## double perovskite LiBa2ReO6
r2SCAN results
energy of formation: -2.59 eV per atom

## CaBe2N2 (P4/mbm, No. 127), start: r²SCAN
GW (G0W0 from r2SCAN) results
computed band gap: 3.13 eV

## Na6Ca(SO4)4 (P-1, No. 2)
r2SCAN+rVV10 results
density: 2.80 g/cm³
energy above competing phases: 28 meV/atom
cohesive energy: 4.54 eV/atom

## AgI (Fm-3m, No. 225)
r2SCAN+rVV10 results
net moment: 0.00 μB per atom

## TiSnO4 (Cmmm, No. 65)
HSE06 results
computed band gap: 3.40 eV

## YScSe2 (R3m, No. 160)
r2SCAN results
density: 5.43 g/cm³
energy above competing phases: 13 meV/atom
cohesive energy: 5.21 eV/atom
states at Fermi level: 0.25 per eV per atom

## Au3Ti6N4 (R3m)
r2SCAN results
density: 9.57 g/cm³
energy above competing phases: 82 meV/atom
cohesive energy: 5.74 eV/atom
states at Fermi level: 0.43 per eV per atom

## (20-21) BiSe2 surface (P-3m1, No. 164)
r2SCAN+rVV10 results
surface energy: 0.20 J/m²

## KCa2La2Fe2TiSbO12 (P-1, No. 2)
r2SCAN results
energy above competing phases: 26 meV/atom

## HfTi2O6 (Pbcn, No. 60)
HSE06 results
computed least direct gap: 4.92 eV
density: 6.56 g/cm³
energy above competing phases: 21 meV/atom

## Ge2Si5H2 (Pm, No. 6)
r2SCAN+D4 results
density: 2.35 g/cm³
energy above competing phases: 38 meV/atom

## (130) Cs4PdTe2Cl2 surface (Cmmm, No. 65)
r2SCAN+rVV10 results
surface energy: 0.36 J/m²

## (100) Ba3AlAs3 surface (Cmce, No. 64)
r2SCAN+rVV10 results
adsorption energy of O by the try's functional: 0.04 eV
adsorption energy of S by the try's functional: -1.23 eV
adsorption energy of O less that of S by the try's functional: 1.27 eV

## Cs6Sb2Se7 (P21/m, No. 11)
HSE06+D3 results
energy of formation: -1.06 eV per atom

## ScIr2Al (Fm-3m)
r2SCAN results
density: 12.72 g/cm³
energy above competing phases: -10 meV/atom
cohesive energy: 6.56 eV/atom
states at Fermi level: 0.06 per eV per atom

## (011) orthorhombic PtGe surface
r2SCAN results
work function: 4.80 eV

## (111) CrB-type NbB surface (Cmcm, No. 63)
r2SCAN results
work function: 4.17 eV
expt.: NbB (Cmcm): work function 3.58 eV (extrapolated to 0 K from linear high-temperature dependence)

## ThMnRh2 (Fm-3m, No. 225)
r2SCAN results
density: 10.97 g/cm³
energy above competing phases: 136 meV/atom
cohesive energy: 5.62 eV/atom
states at Fermi level: 0.51 per eV per atom

## CsNa3Li12Ge4O16 (I4/m, No. 87)
DD-r2SCANH with spin-orbit coupling results
excess of the least direct gap over the band gap by DD-r2SCANH: 0.07 eV

## Tl4Al2SiTe2S5 (P-1)
HSE06 results
computed band gap: 1.22 eV

## Zn3OF4 (Cmcm)
r2SCAN results
electronic permittivity by r2SCAN: 2.65

## Zr3WRe5 (R-3), (10-10) surface
r2SCAN results
surface energy: 3.01 J/m²

## Mn2ZnAl (P4/mmm, No. 123)
r2SCAN results
shear modulus: 61 GPa
Young's modulus: 151 GPa

## MnGa3 (P42/mnm, No. 136)
r2SCAN results
energy of formation: -0.09 eV per atom